DFT results

At the PBEsol ΔSCF on r2SCAN+rVV10 geometries level, a surface Au atom (bonded to 12 Au; 2.4 Å below the surface's top heavy atom; one of 16 alike) of bare Au(111) (remark: the real surface's full reconstruction is left out) shows a core-level Au 4f7/2 binding energy (from the Fermi level, calibrated to one measured line) of 83.85 eV and a core-level Au 4f7/2 binding-energy shift (relative to the substrate's own line) of -0.09 eV.